Calculated properties

CdMgO₆Zn₄ in Cm, No. 8
functional: PBEsol
computed band gap: 0.88 eV

Zr3Ge3N8 in R-3m
functional: SevenNet-0 (machine-learned potential)
volume: 12.1 Å³ per atom